Calculated properties

According to GFN1-xTB (tight binding), Ag3CuCl4 (I-42m) (biaxially strained by +2.4% in the (100) plane) has a lowest Γ-point phonon frequency excluding acoustic modes (imaginary reported as negative) of 43.34 cm⁻¹.
At the rVV10 level, VZrPtS6 (P3m1) (fixed HfZrPtS6 cell) shows a lowest Γ-point phonon frequency excluding acoustic modes (imaginary reported as negative) of -166.6 cm⁻¹.
According to PBEsol, scheelite-type barium tungsten oxide (at 6 GPa) has a lowest Γ-point phonon frequency excluding acoustic modes (imaginary reported as negative) of 51.78 cm⁻¹, an average ε∞ of 3.795, a mean long-wavelength refractive index of 1.948 and an optical anisotropy Δn (ne − no) of 0.009. In experiments on BaWO4 (tetragonal, I41/a) at ambient pressure, the refractive index is 1.84 (at 1064 nm).
According to PBEsol, Ca2PN3 (Cmc2_1) has a lowest Γ-point phonon frequency excluding acoustic modes (imaginary reported as negative) of 134.5 cm⁻¹, an average ε∞ of 4.731 and a mean long-wavelength refractive index of 2.175.